DFT results

At the rev-vdW-DF2 level, the reaction BCl3* → BCl2* + Cl* on Mo(321) precovered with 23.4 B per nm² (1.11 nm² cell) (remark: this method missed its lab check on clean surfaces' barriers; the layer has a lower arrangement that the search missed; the saddle has no imaginary mode on a rigid slab; the surface itself rearranges; counts from the reactant's rearranged layer; the clean surface was searched harder than the layer) shows an ETS(covered) − ETS(clean), both relative to the gas phase of 1.40 eV.
According to optB88-vdW//rev-vdW-DF2, the dissociation step O2(a) → 2 O(a) over Rh(111) with an adlayer of 3.0 CH2CHCH2 per nm² (simulation cell of 1.01 nm² in the surface plane) (remark: the same calculation in rev-vdW-DF2 missed its lab check on clean surfaces' barriers; the clean surface's value is doubtful) has an ETS(covered) − ETS(clean), both relative to the gas phase of -0.21 eV.
According to optB88-vdW//rev-vdW-DF2, the reaction Ru(EtCp)(dmpd)* → Ru(dmpd)* + (EtCp)* on Ru(0001) precovered with 1.3 (EtCp) per nm² (1.59 nm² cell, dmpd: 2,4-dimethylpentadienyl) (remark: the same calculation in rev-vdW-DF2 missed its lab check on clean surfaces' barriers; DFT didn't follow the whole path; the saddle is mainly another motion than the bond's breaking; the clean surface's value is doubtful) has an ETS(covered) − ETS(clean), both relative to the gas phase of 0.41 eV.